{"formula": "the gas-phase reaction Ta(CH3O)5 → TaO(CH3O)4 + CH3", "xc": "rev-vdW-DF2//PBE0-D3(BJ)", "remark": "not checked against measurements", "ΔH_rxn at 298 K [kJ/mol]": 351.1}
{"formula": "homogeneous gas reaction WO2Cl2 + SiH4 → WH(O)(SiH3O)Cl2 (addition route)", "xc": "PW6B95-D3(BJ)//ωB97X-D3(BJ)", "remark": "not checked against measurements", "heat of reaction ΔH at 298 K [kJ/mol]": -52.7}
{"formula": "gas-phase ligand exchange Mo(CH2CHCH2)Cp(CO)2 + SiH2Cl2 → MoCpCl(CO)2 + SiH2ClCH2CHCH2", "xc": "PBE0-D3(BJ)//ωB97X-D3(BJ)", "remark": "not checked against measurements", "heat of reaction ΔH at 298 K [kJ/mol]": 109.7}
{"formula": "gas-phase reaction P(NHtBu)3 → P(NH2)(NHtBu)2 + Me2C=CH2", "xc": "ωB97M(2)//PBE0-D3(BJ)", "remark": "not checked against measurements", "heat of reaction at 298 K (ΔH, negative if exothermic) [kJ/mol]": 68.1}
{"formula": "gas-phase reaction Ru(cyclo[CHCHCHCHN])(EtCp) + SiH(NH2)3 → RuH(EtCp) + Si(NH2)3(cyclo[NCHCHCHCH])", "case": "second reactant: a molecular model of a hydride on nitride; surface modeled: silicon nitride", "xc": "ωB97M-V//ωB97X-D3(BJ)", "remark": "not checked against measurements", "heat of reaction ΔH at 298 K [kJ/mol]": 188.0, "reaction Gibbs energy Δ_rG at 100 °C and 1 bar [kJ/mol]": 178.6, "reaction Gibbs energy Δ_rG at 200 °C and 1 bar [kJ/mol]": 176.2, "reaction Gibbs energy Δ_rG at 300 °C and 1 bar [kJ/mol]": 173.8, "reaction Gibbs energy Δ_rG at 400 °C and 1 bar [kJ/mol]": 171.3}
{"formula": "gas-phase reaction CoCp(CO)2 + H2 → CoH(CO)2 + CpH", "xc": "PBE0-D3(BJ)", "remark": "not checked against measurements; a ground state's spin is unsure", "heat of reaction at 298 K (ΔH, negative if exothermic) [kJ/mol]": 204.7, "entropy of reaction at 298 K and 1 bar [J/(mol K)]": 90}
{"formula": "gas-phase reaction Al(CH3O)Cl2 → Al(HCHO)Cl + HCl", "xc": "PBE0-D3(BJ)", "remark": "not checked against measurements", "ΔH_rxn at 298 K [kJ/mol]": 376.1, "entropy of reaction at 298 K and 1 bar [J/(mol K)]": 125}
{"formula": "gas-phase reaction CH3CHNCH3 → CH3CHNCH2 + H", "xc": "optB88-vdW//PBE0-D3(BJ)", "remark": "not checked against measurements", "ΔH_rxn at 298 K [kJ/mol]": 356.5}
{"formula": "the gas-phase reaction RuO4 → RuO2 + O2", "xc": "PBE0-D3(BJ)", "remark": "not checked against measurements", "ΔH_rxn at 298 K [kJ/mol]": 264.9, "entropy of reaction at 298 K and 1 bar [J/(mol K)]": 185}
{"formula": "the gas-phase reaction Al(C2H5)2(EtCp) → Al(C2H5)2 + EtCp", "xc": "PBE0-D3(BJ)", "remark": "not checked against measurements", "ΔH_rxn at 298 K [kJ/mol]": 322.0, "entropy of reaction at 298 K and 1 bar [J/(mol K)]": 211}
{"formula": "the gas-phase reaction YMe3 + H2O → YMe2(OH) + CH4", "xc": "r2SCAN-D4//PBE0-D3(BJ)", "remark": "not checked against measurements", "heat of reaction at 298 K (ΔH, negative if exothermic) [kJ/mol]": -199.6}
{"formula": "insertion SiH3CH3(g) + SiH2(g) → CH3SiH2SiH3(g)", "xc": "r2SCAN-D4//ωB97X-D3(BJ)", "heat of reaction ΔH at 298 K [kJ/mol]": -249.2}